Simulation summary

Formula & Symmetry & System & Functional & Remark & Result \\
\hline
Li2CdPbBr6 & R3 & - & HSE06 & - & calculated electronic band gap 3.97 eV \\
BaLiBSe3 & C2/m & at 6 GPa & HSE06 & without LO-TO splitting & top zone-centre optical mode 780 1/cm \\